Relaxed structures from a DFT study of O on P's site at the antiphase boundary on (110) in GaP (F-43m)

They can include metastable forms and reference structures, such as a clean host or a free molecule. Learned potentials proposed many of the starting structures, and made any amorphous part.

A guest at one site (Ga108OP107, charge +1), relaxed in r2SCAN:
216
Lattice="0 10.904 0 -11.5654 0 0 0 0 34.7401" pbc="T T T"
Ga -5.784 2.936 0.95
Ga -1.93 2.936 0.95
P -7.712 4.297 0.935
P -3.857 4.298 0.935
P -0.002 4.297 0.935
P -3.857 9.749 0.935
P -7.713 9.751 0.935
P -0.002 9.751 0.936
Ga -9.64 2.935 0.953
Ga -9.64 8.388 0.95
Ga -5.786 8.388 0.95
Ga -1.929 8.388 0.95
Ga -7.713 0.209 2.854
Ga -3.857 0.208 2.852
Ga -0.002 0.209 2.855
P -9.64 1.572 2.901
P -5.785 1.571 2.893
P -1.93 1.571 2.893
Ga -7.713 5.66 2.853
Ga -3.857 5.663 2.852
Ga -0.001 5.661 2.853
P -9.64 7.024 2.894
P -5.786 7.024 2.894
P -1.928 7.024 2.894
Ga -9.64 2.95 4.835
Ga -5.784 2.951 4.822
Ga -1.931 2.952 4.821
P -7.713 4.306 4.775
P -3.857 4.309 4.773
P -0.002 4.306 4.775
Ga -9.64 8.404 4.824
Ga -5.787 8.404 4.824
Ga -1.928 8.404 4.824
P -7.713 9.762 4.778
P -3.858 9.758 4.773
P -0.001 9.762 4.779
P -5.783 1.503 6.741
P -1.931 1.502 6.74
P -9.641 6.952 6.741
P -5.788 6.953 6.742
P -1.928 6.954 6.743
Ga -7.712 0.096 6.778
Ga -3.857 0.092 6.772
Ga -0.002 0.096 6.78
P -9.64 1.504 6.768
Ga -7.714 5.543 6.774
Ga -3.857 5.546 6.773
Ga -0.003 5.542 6.775
Ga -7.714 4 8.63
Ga -3.856 4.006 8.63
Ga -0.003 3.997 8.631
Ga -3.859 9.449 8.625
Ga -7.715 9.455 8.631
Ga 0.001 9.454 8.634
P -9.64 2.594 8.709
P -5.783 2.592 8.674
P -1.933 2.587 8.674
P -9.64 8.043 8.673
P -5.788 8.044 8.675
P -1.926 8.044 8.676
Ga -9.639 1.142 10.641
Ga -5.785 1.139 10.575
Ga -1.938 1.128 10.572
P -11.562 5.234 10.641
P -7.713 5.239 10.637
P -3.853 5.252 10.639
Ga -9.639 6.596 10.579
Ga -5.79 6.599 10.583
Ga -1.918 6.603 10.586
P -7.714 10.689 10.644
P -3.867 10.673 10.639
P 0 10.693 10.648
P -5.788 2.518 12.51
P -1.94 2.517 12.502
Ga -7.717 3.885 12.542
Ga -3.866 3.882 12.534
Ga -0.007 3.859 12.534
P -9.64 7.972 12.526
P -5.812 7.953 12.543
P -1.907 8.001 12.524
P -9.634 2.522 12.624
Ga -7.724 9.348 12.559
Ga -3.871 9.315 12.553
Ga -11.533 9.383 12.584
Ga -5.757 1.145 14.436
Ga -1.921 1.152 14.424
P -0.01 5.263 14.432
Ga -1.969 6.634 14.442
P -7.776 5.16 14.513
P -3.877 5.242 14.458
Ga -9.63 6.616 14.462
Ga -5.832 6.561 14.473
P -7.694 10.712 14.495
P -3.84 10.686 14.465
P -11.509 10.776 14.527
Ga -9.554 1.252 14.663
O -9.323 2.296 16.383
P -5.813 2.483 16.382
P -1.989 2.494 16.382
Ga -7.856 3.675 16.382
Ga -3.924 3.906 16.382
Ga -0.341 4.104 16.383
P -5.787 7.946 16.382
P -9.641 7.983 16.383
P -1.931 7.976 16.382
Ga -7.69 9.322 16.382
Ga -3.864 9.327 16.382
Ga -0.008 9.344 16.382
Ga -9.554 1.252 18.102
P -11.509 10.776 18.238
Ga -5.757 1.145 18.329
Ga -1.921 1.153 18.341
P -7.776 5.16 18.252
P -3.876 5.242 18.307
P -0.01 5.263 18.333
Ga -9.63 6.616 18.303
Ga -5.832 6.561 18.292
Ga -1.969 6.634 18.323
P -7.694 10.712 18.269
P -3.84 10.686 18.3
P -9.634 2.523 20.141
Ga -7.717 3.885 20.223
Ga -3.866 3.882 20.23
Ga -0.007 3.859 20.231
P -9.64 7.973 20.239
P -5.812 7.953 20.222
P -1.907 8.001 20.241
Ga -7.724 9.348 20.206
Ga -3.871 9.315 20.212
Ga -11.533 9.383 20.181
P -5.788 2.518 20.255
P -1.94 2.517 20.263
Ga -9.639 1.142 22.124
P -11.562 5.234 22.124
P -7.713 5.239 22.128
P -3.853 5.252 22.126
P -7.714 10.689 22.12
P -3.867 10.673 22.125
P 0 10.693 22.117
Ga -5.785 1.139 22.19
Ga -1.938 1.128 22.193
Ga -9.638 6.596 22.186
Ga -5.79 6.599 22.181
Ga -1.918 6.603 22.178
P -9.639 2.594 24.056
P -5.783 2.592 24.091
P -1.933 2.587 24.091
Ga -7.713 4 24.134
Ga -3.856 4.006 24.135
Ga -0.003 3.997 24.134
P -9.64 8.043 24.091
P -5.787 8.044 24.09
P -1.926 8.044 24.089
Ga -3.858 9.449 24.14
Ga -11.564 9.454 24.131
Ga -7.715 9.455 24.134
Ga -7.712 0.096 25.987
Ga -3.857 0.092 25.993
Ga -0.002 0.096 25.985
P -9.64 1.504 25.997
P -5.783 1.503 26.024
P -1.931 1.502 26.025
Ga -7.714 5.543 25.991
Ga -3.857 5.546 25.992
Ga -0.002 5.542 25.99
P -9.641 6.952 26.023
P -5.787 6.952 26.022
P -1.928 6.954 26.022
Ga -9.64 2.95 27.93
Ga -5.784 2.951 27.943
Ga -1.93 2.952 27.943
Ga -9.64 8.404 27.941
Ga -5.786 8.404 27.941
Ga -1.928 8.404 27.941
P -7.713 4.306 27.99
P -3.857 4.309 27.992
P -0.002 4.306 27.989
P -7.713 9.762 27.987
P -3.857 9.758 27.992
P -0.001 9.762 27.986
Ga -7.713 0.209 29.911
Ga -3.857 0.208 29.913
Ga -0.002 0.209 29.91
P -9.64 1.572 29.864
P -5.784 1.571 29.872
P -1.93 1.571 29.872
Ga -7.713 5.66 29.912
Ga -3.857 5.662 29.913
Ga -0.001 5.661 29.912
P -9.64 7.024 29.871
P -5.786 7.024 29.871
P -1.928 7.024 29.87
Ga -9.64 2.935 31.812
Ga -5.784 2.936 31.815
Ga -1.93 2.936 31.815
P -7.712 4.297 31.83
P -3.857 4.298 31.83
P -0.002 4.297 31.829
Ga -9.64 8.388 31.815
Ga -5.785 8.388 31.815
Ga -1.929 8.388 31.815
P -3.857 9.749 31.83
P -7.713 9.75 31.829
P -0.002 9.751 31.829
Ga -7.712 0.21 33.752
Ga -3.857 0.209 33.752
Ga -0.002 0.209 33.752
P -9.64 1.573 33.752
P -5.784 1.573 33.752
P -1.93 1.573 33.752
Ga -7.713 5.661 33.752
Ga -3.857 5.662 33.752
Ga -0.001 5.661 33.752
P -9.64 7.025 33.752
P -5.785 7.025 33.752
P -1.929 7.025 33.752

A guest at one site (Ga108OP107, charge +1), relaxed in r2SCAN:
216
Lattice="0 10.904 0 -11.5654 0 0 0 0 34.7401" pbc="T T T"
P -7.71 4.298 0.935
P -3.855 4.299 0.935
P 0 4.298 0.935
P -3.855 9.75 0.935
P -7.711 9.751 0.936
P 0 9.751 0.936
Ga -9.638 2.936 0.953
Ga -5.782 2.937 0.95
Ga -1.928 2.937 0.95
Ga -9.638 8.389 0.95
Ga -5.783 8.389 0.95
Ga -1.927 8.389 0.95
Ga -7.711 0.21 2.855
Ga -3.855 0.209 2.853
Ga 0 0.21 2.855
P -9.638 1.573 2.9
P -5.783 1.572 2.894
P -1.928 1.572 2.894
Ga -7.711 5.662 2.853
Ga -3.855 5.664 2.853
Ga 0.001 5.662 2.853
P -9.638 7.025 2.894
P -5.784 7.025 2.895
P -1.927 7.025 2.895
Ga -9.638 2.952 4.833
Ga -5.782 2.953 4.822
Ga -1.929 2.953 4.822
P -7.711 4.307 4.775
P -3.855 4.31 4.774
P 0 4.307 4.775
Ga -9.638 8.405 4.824
Ga -5.784 8.405 4.825
Ga -1.926 8.405 4.825
P -7.711 9.763 4.779
P -3.855 9.759 4.775
P 0.001 9.763 4.779
P -5.781 1.504 6.742
P -1.93 1.505 6.742
P -9.638 6.952 6.741
P -5.785 6.954 6.744
P -1.926 6.954 6.744
Ga -7.71 0.097 6.779
Ga -3.855 0.094 6.774
Ga -0.001 0.097 6.779
P -9.638 1.505 6.764
Ga -7.71 5.543 6.774
Ga -3.855 5.547 6.775
Ga 0 5.543 6.774
Ga -7.708 3.999 8.631
Ga -3.855 4.009 8.634
Ga -0.002 3.999 8.631
Ga -11.564 9.455 8.632
Ga -7.712 9.455 8.632
Ga -3.855 9.452 8.628
P -9.638 2.595 8.703
P -5.779 2.59 8.677
P -1.932 2.59 8.677
P -9.638 8.045 8.672
P -5.785 8.046 8.676
P -1.926 8.046 8.676
Ga -9.638 1.136 10.624
Ga -5.775 1.133 10.579
Ga -1.935 1.133 10.579
P -11.564 5.241 10.636
P -7.712 5.241 10.636
P -3.855 5.255 10.643
Ga -9.638 6.599 10.578
Ga -5.791 6.606 10.59
Ga -1.92 6.606 10.59
P -7.71 10.691 10.645
P -3.855 10.665 10.648
P -0.001 10.691 10.645
P -5.781 2.518 12.51
P -1.93 2.518 12.51
Ga -7.706 3.883 12.537
Ga -3.855 3.882 12.538
Ga -0.005 3.883 12.537
P -9.638 7.978 12.523
P -9.638 2.537 12.588
P -5.813 7.968 12.55
P -1.898 7.968 12.55
Ga -3.855 9.305 12.566
Ga -11.542 9.367 12.571
Ga -7.734 9.367 12.571
Ga -5.772 1.156 14.443
Ga -1.938 1.156 14.443
Ga -9.638 6.61 14.448
P -11.519 5.189 14.49
P -7.757 5.19 14.489
P -3.855 5.237 14.464
Ga -5.802 6.574 14.476
Ga -1.909 6.573 14.476
P -3.855 10.689 14.47
P -11.542 10.755 14.515
P -7.734 10.755 14.516
Ga -9.638 1.266 14.601
O -9.639 2.516 16.382
P -5.822 2.504 16.382
P -1.888 2.504 16.383
Ga -11.432 3.775 16.382
Ga -7.842 3.777 16.382
Ga -3.855 3.895 16.382
P -9.638 7.971 16.382
P -5.791 7.962 16.382
P -1.92 7.962 16.382
Ga -7.71 9.332 16.382
Ga -3.855 9.322 16.382
Ga -0.001 9.332 16.382
Ga -9.638 1.265 18.165
P -11.542 10.754 18.25
P -7.734 10.755 18.249
Ga -5.772 1.156 18.322
Ga -1.938 1.156 18.322
P -11.519 5.189 18.275
P -7.757 5.189 18.275
P -3.855 5.237 18.3
Ga -9.638 6.61 18.317
Ga -5.802 6.574 18.289
Ga -1.909 6.573 18.289
P -3.855 10.688 18.295
P -9.638 2.537 20.177
Ga -7.706 3.883 20.228
Ga -3.855 3.882 20.227
Ga -0.005 3.883 20.227
P -9.638 7.977 20.242
P -5.813 7.968 20.215
P -1.897 7.968 20.215
Ga -3.855 9.305 20.199
Ga -11.542 9.367 20.194
Ga -7.734 9.367 20.194
P -5.781 2.518 20.255
P -1.93 2.518 20.255
Ga -9.638 1.135 22.141
P -11.564 5.241 22.129
P -7.712 5.241 22.129
P -3.855 5.255 22.122
P -7.71 10.691 22.12
P -3.855 10.665 22.116
P -0.001 10.691 22.12
Ga -5.775 1.133 22.186
Ga -1.936 1.133 22.186
Ga -9.638 6.599 22.187
Ga -5.791 6.606 22.175
Ga -1.92 6.606 22.175
P -9.638 2.595 24.062
P -5.779 2.59 24.087
P -1.932 2.59 24.087
Ga -7.708 3.999 24.134
Ga -3.855 4.009 24.131
Ga -0.002 3.999 24.134
P -9.638 8.045 24.093
P -5.785 8.046 24.089
P -1.926 8.046 24.089
Ga -11.564 9.454 24.133
Ga -7.712 9.454 24.133
Ga -3.855 9.452 24.137
Ga -7.71 0.097 25.986
Ga -3.855 0.094 25.991
Ga -0.001 0.097 25.986
P -9.638 1.505 26.001
P -5.781 1.504 26.023
P -1.93 1.504 26.023
Ga -7.71 5.543 25.991
Ga -3.855 5.547 25.99
Ga 0 5.543 25.991
P -9.638 6.952 26.024
P -5.785 6.954 26.021
P -1.926 6.954 26.021
Ga -9.638 2.952 27.932
Ga -5.782 2.953 27.943
Ga -1.929 2.953 27.943
Ga -9.638 8.405 27.941
Ga -5.784 8.405 27.94
Ga -1.926 8.405 27.94
P -7.71 4.307 27.99
P -3.855 4.31 27.991
P 0 4.307 27.99
P -7.711 9.762 27.986
P -3.855 9.759 27.99
P 0.001 9.762 27.986
Ga -7.711 0.21 29.91
Ga -3.855 0.209 29.912
Ga 0 0.21 29.91
P -9.638 1.573 29.865
P -5.782 1.572 29.871
P -1.928 1.572 29.871
Ga -7.711 5.662 29.912
Ga -3.855 5.663 29.912
Ga 0.001 5.662 29.912
P -9.638 7.025 29.871
P -5.784 7.025 29.87
P -1.927 7.025 29.87
Ga -9.638 2.936 31.812
Ga -5.782 2.937 31.815
Ga -1.928 2.937 31.815
P -7.71 4.298 31.83
P -3.855 4.299 31.83
P 0 4.298 31.83
Ga -9.638 8.389 31.815
Ga -5.783 8.389 31.814
Ga -1.927 8.389 31.814
P -3.855 9.75 31.83
P -7.711 9.751 31.829
P 0 9.751 31.829
Ga -7.71 0.21 33.752
Ga -3.855 0.21 33.753
Ga 0 0.21 33.752
P -9.638 1.574 33.752
P -5.783 1.574 33.753
P -1.928 1.574 33.753
Ga -7.711 5.662 33.753
Ga -3.855 5.662 33.753
Ga 0 5.662 33.753
P -9.638 7.026 33.752
P -5.783 7.026 33.753
P -1.927 7.026 33.753
